At the r²SCAN level, TaCr<sub>3</sub>Cu<sub>2</sub>S<sub>8</sub> (space group Pm) shows a computed band gap of 0.00 eV.

At the HSE06 level, C<sub>32</sub>H<sub>36</sub>Br<sub>2</sub>N<sub>4</sub> (space group P-1) shows a computed band gap of 1.53 eV.

At the HSE06 level, CaBeSbH (space group P3m1) shows a computed band gap of 1.87 eV.

According to HSE06, PuScKBr<sub>6</sub> (space group P-31c) has a computed band gap of 0.98 eV.